Simulation summary

formula & symmetry & case & theory & result \\
\hline
rhombohedral K$_2$PPb$_3$ & #166 & - & DFT-r2SCAN & calculated E$_g$ 0.0 eV \\
orthorhombic GeO$_4$Sn (0 1 0) & #65 & 10.0 Å film & DFT-PBE & ⟨d$_{NN}$⟩ 1.956 Å; separation of the film's two opposite outermost atomic planes 9.119 Å; smallest interatomic separation 1.869 Å \\
hexagonal Cs$_6$Se$_4$Zn & #186 & - & PET-OMat-S (machine-learned potential) & Hill-averaged shear modulus G$_H$ 7.50 GPa; Young's modulus (Voigt–Reuss–Hill average) 19.22 GPa; elastic modulus C$_{11}$ 24.06 GPa; elastic modulus C$_{12}$ 9.27 GPa; elastic modulus C$_{13}$ 10.58 GPa; elastic modulus C$_{33}$ 22.69 GPa \\
trigonal Co$_3$Zn$_2$ & #156 & - & DFT (LDA) & electronic DOS in a window of about ±0.4 eV centered on the Fermi energy 0.908 states/eV per atom; spin polarisation near the Fermi level -35.05 %; highest spin moment of any atom 1.508 Bohr magnetons \\